HSE06 ΔSCF on r²SCAN geometries gives the vacancy-chlorine pair (V_{Zr}–Cl_{O}) in monoclinic ZrO₂ (P2₁/c) (charge -1, on the O site with 3 Zr at 2.05 to 2.16 Å, atom: Zr with 6 O at 1.94 to 2.26 Å and 1 Cl at 2.94 Å, 2.3 Å from the defect) (remark: such values missed their lab check, which had only other elements) a ΔEB(Zr 3d) relative to the perfect crystal of -0.26 eV.
r²SCAN ΔSCF on HSE06 geometries predicts that a Zr atom (bonded to 6 O at 2.03 to 2.22 Å; 3.3 Å from the defect's centre; 3.7 Å into the amorphous ZrO2 from the interface) at an O vacancy (charge -2; 4.2 Å into the amorphous ZrO2 from the interface) in a stack of amorphous ZrO2 on amorphous Al2O3 (remark: atoms' shifts narrowly missed their lab check; one small model of the interface) has a Zr 3d core-level shift (CLS) referenced to the same atom in the defect-free cell of -1.80 eV.
PBEsol ΔSCF on HSE06 geometries predicts that a Zr atom (bonded to 6 O at 1.92 to 2.25 Å; 2.2 Å from the defect's centre; 4.7 Å into the amorphous Hf0.5Zr0.5O2 from the other interface) at an O vacancy (charge +2; 5.6 Å into the amorphous Hf0.5Zr0.5O2 from the interface) in a stack of amorphous SiO₂ capped with amorphous Hf₀.₅Zr₀.₅O₂ (remark: atoms' shifts narrowly missed their lab check; one small model of the interface; includes a wider rearrangement of the stack) has a Zr 3d BE shift (reference: mean peak position inside the amorphous Hf₀.₅Zr₀.₅O₂, defect absent) of 0.23 eV, a ΔE_init(Zr 3d) relative to the mean binding energy inside defect-free a-Hf₀.₅Zr₀.₅O₂ of 0.24 eV and a final-state shift ΔEFS(Zr 3d) vs. the mean line inside a-Hf₀.₅Zr₀.₅O₂ without the defect of -0.01 eV.